Calculations on C₂₀H₂₀Br₂CuN₄O₄ in P1̄ with r²SCAN+rVV10 yield an E_above_hull of 206 meV per atom, a cohesive energy of the solid of 4.91 eV/atom and a mass per unit volume of 1.97 g/cm^3.